Q: What does PET-MAD-S 1.6 (machine-learned potential) give for ordered Hf₀.₅Zr₁.₅Se₃ in R3, #146?
A: The formation energy is -1.56 eV/atom.

Q: What does r2SCAN meta-GGA give for Hg substituting for Cu in chalcopyrite CuAlS2 in I-42d (10% Hg)?
A: The a is 5.358 Å, the c lattice constant is 10.52 Å, the mean distance between the dopant and its 4 nearest neighbours is 2.696 Å and the ΔV_atom/V_atom is 2.851 %.

Task: estimate the DFT (PBEsol) result for Zr3Sc5Pb8 in Cm.
Answer: formation energy -0.29 eV/atom

Task: estimate the HSE06 hybrid DFT result for a neutral Sc vacancy (site 3 of 3) in Sc2GeO5 in C2/c (48-atom cell).
Answer: average outward relaxation of the first-neighbor shell around the defect 0.150 Å and greatest distance moved by any host atom 0.480 Å

Q: What does DFT (PBEsol) give for YFe4Ge2 in P42/mnm?
A: The magnetic moment per atom is 0.51 μB/atom.

Task: estimate the SCAN result for A15 Nb₃Ir.
Answer: average DOS within approximately ±0.4 eV of the Fermi level 0.670 states/eV per atom

Q: What does DFT (PBEsol) give for Ta substituting for Sc in YScCu2Ga2 in P-3m1 (1 in 6)?
A: The substitutional energy is 1.34 eV.

Q: What does optPBE-vdW give for AgCuSn in F4̄3m, #216?
A: The average DOS within approximately ±0.4 eV of the Fermi level is 0.367 states/eV per atom.